r2SCAN+rVV10 predicts that a polar Pca2_1 Hf0.5Zr0.5O2(001) slab between the (111) faces of two silver electrodes shorted together (8 cation planes thick, ordered alloy, fcc Ag strained to fit the film, abrupt single-domain model, polarization counted from cubic fluorite, polarized from bottom to top, with one O moved from the film's outermost layer into the electrode at the top interface, one per 79 Å², neutral cell, planes counted from the interface that the polarization points away from) (remark: not checked against measurements) has an average cation Bader charge in cation layer 7 of 2.66 e and an average cation Bader charge in cation layer 8 of 2.42 e.

r2SCAN+rVV10 predicts that a shorted capacitor of polar (Pca21) ZrO2 (001) between Ru(0001) electrodes (8 cation planes thick, hcp Ru strained to fit the film, abrupt single-domain model, polarization counted from cubic fluorite, polarized from bottom to top, with one O moved from the film's outermost layer into the electrode at the top interface, one per 80 Å², neutral cell, planes counted from the interface that the polarization points away from) (remark: not checked against measurements; the electrode is strained by up to 5.5%) has an average cation Bader charge in cation layer 7 of 2.67 e and an average cation Bader charge in cation layer 8 of 2.36 e.

r2SCAN+rVV10 predicts that a ferroelectric o-phase (Pca21) ZrO2 (001) layer between two grounded N-terminated ZrN (111) contacts (8 cation planes thick, rock-salt ZrN strained to fit the film, single domain, polarization counted from cubic fluorite, planes counted from the interface that the polarization points away from) (remark: not checked against measurements; the electrode is strained by up to 6.2%; an electrode reconstructed; an interface reacted) has an average cation Bader charge in cation layer 7 of 2.65 e and an average cation Bader charge in cation layer 8 of 2.54 e.

r2SCAN+rVV10 predicts that a parallel-plate capacitor of wurtzite-type Al0.67Sc0.33N(0001) with both W(110) plates grounded (8 cation planes thick, ordered alloy with zigzag chains of the rarer cation, bcc W strained to fit the film, abrupt single-domain model, polarized from bottom to top, with one N moved from the film's outermost layer into the electrode at the top interface, one per 83 Å², neutral cell, planes counted from the interface that the polarization points away from) (remark: not checked against measurements) has an average cation Bader charge in cation layer 7 of 2.22 e and an average cation Bader charge in cation layer 8 of 1.89 e.

r2SCAN+rVV10 predicts that a wurtzite-type Zn0.67Mg0.33O(0001) capacitor with Al-terminated NiAl(001) electrodes at zero bias (8 cation planes thick, ordered alloy with zigzag chains of the rarer cation, CsCl-type NiAl strained to fit the film, single domain, planes counted from the interface that the polarization points away from) (remark: not checked against measurements; an interface reacted) has an average cation Bader charge in cation layer 7 of 1.28 e and an average cation Bader charge in cation layer 8 of 0.89 e.

r2SCAN+rVV10 gives a polar Pca2_1 Hf0.5Zr0.5O2(001) slab between the (110) faces of two tungsten electrodes shorted together (8 cation planes thick, ordered alloy, bcc W strained to fit the film, abrupt single-domain model, polarization counted from cubic fluorite, polarized from bottom to top, with one added H atom between cation planes 3 and 4 from the bottom, one per 79 Å², neutral cell, planes counted from the interface that the polarization points away from) (remark: not checked against measurements) an average cation Bader charge in cation layer 7 of 2.66 e and an average cation Bader charge in cation layer 8 of 2.26 e.

r2SCAN+rVV10 predicts that a polar Pca2_1 Hf0.5Zr0.5O2(001) slab between the (110) faces of two molybdenum electrodes shorted together (8 cation planes thick, ordered alloy, bcc Mo strained to fit the film, abrupt single-domain model, polarization counted from cubic fluorite, with Zn in place of all the outermost cations and 1 O removed for each outermost cation at its top interface, polarized away from the top interface, planes counted from the interface that the polarization points away from) (remark: not checked against measurements) has an average cation Bader charge in cation layer 7 of 2.67 e and an average cation Bader charge in cation layer 8 of 2.29 e.

r2SCAN+rVV10 gives a polar Pca2_1 ZrO2(001) slab between the (110) faces of two tungsten electrodes shorted together (8 cation planes thick, bcc W strained to fit the film, abrupt single-domain model, polarization counted from cubic fluorite, with 1 O added for each outermost cation at its top interface, polarized toward the top interface, planes counted from the interface that the polarization points away from) (remark: not checked against measurements) an average cation Bader charge in cation layer 7 of 2.68 e and an average cation Bader charge in cation layer 8 of 2.58 e.